First-principles data

| compound | symmetry | functional | result | measured |
|---|---|---|---|---|
| cubic LiF | Fm-3m | PBE | bulk modulus 67 GPa | bulk modulus = 69.58 GPa (NaCl structure, 298 K, from single-crystal elastic constants) |
| spinel ZnCr2S4 | - | AM05 | G_iso 39.1 GPa; effective isotropic Young modulus Y 103 GPa; Poisson's ratio (polycrystalline average) 0.315; elastic stiffness c11 139 GPa; elastic stiffness c12 69.5 GPa; elastic stiffness c13 69.5 GPa | - |